DFT results

| crystal | space group | system | functional | remark | work function [eV] |
|---|---|---|---|---|---|
| GeHfNi | Pnma | (0 1 0)-oriented surface, slab thickness = 9.6 Å | HSE12s | - | 4.38 |
| Al<sub>2</sub>Ti | Pmmn | (0 1 0)-oriented surface, slab thickness = 9.4 Å | DFT-LDA | - | 4.02 |
| Pd<sub>2</sub>PtSe<sub>3</sub>Te<sub>3</sub> | R3 | isolated sheet, 4-layer | r2SCAN+rVV10 | doubtful | 4.62 |
| AlCa<sub>2</sub>Sr | P4/mmm | (1 1 0)-oriented surface, slab thickness = 5.3 Å | GGA-PBEsol | - | 2.81 |
| Al<sub>2</sub>CoNi<sub>2</sub> | - | slab cut parallel to the (10-11) plane, film thickness ~9 Å, plane indexed on the ordered lattice, In replacing the outermost Al atoms | GGA-PBEsol | - | 4.34 |
| GeHfTe | - | slab cut parallel to the (100) plane, ~10 Å thick, outermost Ge replaced by Si | r2SCAN meta-GGA | - | 4.48 |
| GeSc<sub>5</sub>Te<sub>4</sub> | I4/m | (1 0 0)-oriented surface, slab thickness = 13.7 Å | DFT-LDA | - | 3.54 |
| V4N3 | - | (100) film, about 8 Å thick, with Nb for the outermost V | optB88-vdW | - | 4.18 |
| AuMg<sub>3</sub>Pd<sub>2</sub>Sc<sub>3</sub> | P-62m | (10-10)-oriented surface, slab thickness = 6.2 Å | GGA-PBEsol | - | 3.45 |
| rock-salt scandium monoarsenide | - | (0 0 1)-oriented surface, slab thickness = 8.1 Å | GGA-PBEsol | - | 4.20 |
| Mn3Ni | I4/mmm | (100) surface, 7.0 Å film | GGA-PBEsol | doubtful | 4.66 |
| FeHfMgSc | P4mm | (1 1 0)-oriented surface, slab thickness = 6.5 Å | GGA-PBEsol | - | 3.80 |
| Au<sub>3</sub>Rh<sub>2</sub>Y<sub>3</sub> | - | slab cut parallel to the (10-10) plane, approximately 12 Å thick, indexed in the unit cell of the ordered structure | BEEF-vdW | - | 3.63 |
| Ga<sub>4</sub>Ir<sub>2</sub>Sc | R-3m | (0001)-oriented surface, slab thickness = 20.7 Å | DFT-LDA | - | 4.41 |
| AuBiCa<sub>2</sub> | Fm-3m | (1 1 0)-oriented surface, slab thickness = 7.9 Å | vdW-DF2 | doubtful | 3.62 |
| W3Mo3Al2 | R32 | (10-10) surface, 8.1 Å film | DFT-LDA | - | 4.24 |
| HfNb2Sn | P21/m | (100) surface, 12.7 Å film | HSE06 hybrid DFT | - | 3.83 |
| Pt2PdIn4 | - | (10-11) film, about 7 Å thick (on the ordered crystal's own axes), with Mg for the outermost In | TM | - | 3.73 |
| MgPt<sub>2</sub>Ti<sub>2</sub> | P4/mbm | (1 0 1)-oriented surface, slab thickness = 9.6 Å | r2SCAN+SOC | - | 3.70 |
| Ge<sub>2</sub>Te<sub>3</sub> | - | point defect Al<sub>Ge</sub> (4-fold site) in a sheet, doped with 6.25% aluminum | HSE06 hybrid DFT | - | 5.23 |
| Au<sub>2</sub>PdSn | I-4m2 | (1 0 0)-oriented surface, slab thickness = 8.2 Å | DFT-LDA | - | 5.03 |
| NTiZr | Pmn2<sub>1</sub> | (1 0 0)-oriented surface, slab thickness = 4.7 Å | GGA-PBEsol | - | 3.44 |
| AlHf<sub>2</sub> | I4/mcm | (1 0 0)-oriented surface, slab thickness = 6.8 Å | HSE06 hybrid DFT | doubtful | 3.38 |
| In<sub>2</sub>Pd | Fddd | (0 1 0)-oriented surface, slab thickness = 4.9 Å | BEEF-vdW | - | 4.34 |